DFT results

ωB97X-D3(BJ) gives gaseous YEt2(NH2)⁺ (doublet, rearranged, cation of: amidodiethylyttrium) a shortest Y–C distance of 2.252 Å and a distance between the yttrium and nitrogen atoms of 2.077 Å.